Simulation summary

a-HfO2/ML-WSe2, Hf atom (bonded to 6 O at 1.98 to 2.32 Å; 4.9 Å into the amorphous HfO2 from the interface) in a stack by HSE06 on HSE06+D3(BJ) geometries (remark: one small model of the interface) → intrinsic-atomic-orbital (IAO) charge of Hf (ground state) 1.50 e